DFT results

According to DFT-PBE, a (100)-oriented MgIn<sub>3</sub> surface [I4/mmm, tetragonal] (11.5 Å thick layer) has a mean nearest-neighbour (NN) spacing of 3.252 Å, a distance between the top and bottom atomic planes of the slab of 9.582 Å and a minimum interatomic distance of 3.183 Å.